Simulation summary

Crystal  Symmetry  System  Theory  Remark  Result
AgBiW2O8  C2/m  neutral W vacancy (4-fold site), 24-atom cell  PBEsol  -  total magnetization of the cell 2 μB; highest spin moment of any atom 0.373 μB
BaMo2O6  C2/m  -  PBEsol  doubtful  direction-averaged hole mass m_h (harmonic mean) 1.715 mₑ
Nb4N5  I4/m  (110) surface, 14.5 Å film  HSE06  -  theoretical band-gap energy 0.00 eV
D019 WCo3  No. 194  -  r²SCAN  -  formation energy from the elements 0.08 eV atom⁻¹
Nb9Mo7  No. 221  Pb on the Mo site (Pb_Mo) (site 2 of 3), 1-in-14 replacement  rev-vdW-DF2  -  electronic DOS in a window of about ±0.4 eV centered on the Fermi energy 0.725 states/eV per atom
IrCo2  No. 187  -  HISS  not the ground state; doubtful: the run may have ended in a false, metastable or unconverged electronic or spin state  net magnetization 1.58 Bohr magnetons per atom
Sc5C  R-3m  -  PBEsol  -  mean atomic volume 20.7 A^3/atom
FeCo4  P-3m1  Ru substituting for Fe, 25% Ru  LDA  -  electronic DOS in a window of about ±0.4 eV centered on the Fermi energy 1.335 states/eV per atom; electron spin polarization in an energy window around E_F -21.55 %; total magnetization of the cell 30.84 μB; highest spin moment of any atom 2.238 μB
Hg2SnGeP4  I-4  -  HSE06  -  theoretical band-gap energy 0.62 eV
LaHfSbO6  P312  (11-20) surface, 10.8 Å film  HSEsol  -  conduction band minimum below the vacuum level 3.48 eV
AlSnTe  No. 12  -  rVV10  -  lattice constant a 7.555 Å; b-axis length 4.373 Å; c 12.52 Å; D_calc 4.478 g/cc; mean nearest-neighbor separation 2.710 Å; Al–neighbour distance averaged over the 4 closest atoms 2.753 Å
NaNpCO5  No. 31  -  HSE06  -  highest spin moment of any atom 1.561 μB
BaSbSe2F  P21/c  sheet, 2 layers  r2SCAN+rVV10  -  conduction band minimum below the vacuum level 4.36 eV
HfZrCTe  No. 164  neutral antisite Te on the Hf sublattice (Te_Hf), 32-atom cell, μ_i = μ_i(pure element)  optB88-vdW  doubtful: it includes the strain energy of another functional's geometry  formation energy 6.15 eV
MoGeSi  P4/nmm  neutral Ge-on-Si antisite, 24-atom cell  r²SCAN  -  average outward breathing displacement of the defect's nearest neighbours 0.023 Å; maximum host-atom displacement Δr_max 0.024 Å
Ag2CdSnSe4  No. 6  Al on the Cd site (Al_Cd), 1-in-4 replacement  HSE06  -  theoretical E_gap (HOMO-LUMO) 0.000 eV